First-principles data

alpha-Al2O3, F-La pair (F_O–La_Al), most favourable atomic arrangement for each defect charge / HSE06 hybrid DFT (remark: not checked against measurements) / ΔE^f (q = -1, EF = Ev, hydrostatic, ΔV/V0 = -1.5%): 531 meV / ΔE^f (q = -1, EF = Ev, hydrostatic, ΔV/V0 = +1.5%): -525 meV / strain-induced shift in formation energy under +2% in-plane biaxial strain on (001), q = -1, EF = E_VBM: -1757 meV / formation energy at -1% strain under [100] uniaxial stress relative to the unstrained crystal, charge state -1, energetically most favourable orientation, Fermi level at the valence band maximum: 229 meV / formation energy at +1% strain under [100] uniaxial stress relative to the unstrained crystal, charge state -1, energetically most favourable orientation, Fermi level at the valence band maximum: -315 meV